trigonal In$_{4}$NP$_{2}$Sb (P3m1, no. 156) was studied in PET-MAD-S 1.6 (machine-learned potential), where its formation energy equals -0.08 eV per atom.
Within GGA-PBEsol, orthorhombic Mo$_{3}$Sn$_{2}$V$_{6}$Zn (Immm, no. 71) is found to have a formation energy of 0.03 eV per atom.
orthorhombic IrPtW$_{2}$ (Cmmm, no. 65) was studied in r²SCAN, where its formation energy equals -0.23 eV per atom.
Within AM05, tetragonal Cs$_{4}$I$_{2}$O (I4/mmm, no. 139) is found to have a formation energy of -1.60 eV per atom.